HSE06 + spin-orbit coupling run on Ti2Ca2BaH14 [I4/mmm], free holes finished: highest power factor over relaxation time (300 K) = 8.8 ×10¹⁰ W/(m K² s), highest power factor over relaxation time (600 K) = 17 ×10¹⁰ W/(m K² s), highest power factor over relaxation time (900 K) = 25 ×10¹⁰ W/(m K² s)